Computed values

Within r2SCAN, Ti3Rh2Cu2Al in Pmm2 (+1.6% biaxial strain in the (001) plane) is found to have a V/N of 14.7 Å3/atom. PbSn2HgSe4 in P2/m was studied in r2SCAN, where its V/N equals 26.9 Å3/atom. Sr4TeSe3 in P4/mmm was studied in HSE06, where its V/N equals 32.6 Å3/atom. Within AM05, Ni2CuAl3 in P3m1 is found to have a V/N of 12.8 Å3/atom. Within PBEsol, Cu1 Rh1 Ti4 in P4/mmm, No. 123 is found to have a V/N of 14.9 Å3/atom. As4 Ba3 Bi1 in Immm, No. 71 (+2.25% uniaxial deformation along [001]) was studied in rVV10, where its V/N equals 34.8 Å3/atom. Within optPBE-vdW, Ni1 Ru3 W2 in Cm, No. 8 is found to have a V/N of 14.4 Å3/atom. Al2 Ga2 N1 Sb3 in C2, No. 5 was studied in TM (remark: doubtful: the cell isn't fully relaxed), where its V/N equals 22.7 Å3/atom. Pt7 Ti1 in I4/mmm, No. 139 ((001) biaxial strain, ε = -0.5%) was studied in r2SCAN, where its V/N equals 15.2 Å3/atom. rhombohedral BiAlO3 in R3c, No. 161 ((10-10) biaxial strain, ε = -1%) was studied in r2SCAN, where its V/N equals 10.9 Å3/atom. Cl6 Co1 Ni1 in P-31m, No. 162 was studied in rev-vdW-DF2, where its V/N equals 21.1 Å3/atom. Within HSE03, Rh1 Ta5 in Cmmm, No. 65 is found to have a V/N of 17.2 Å3/atom.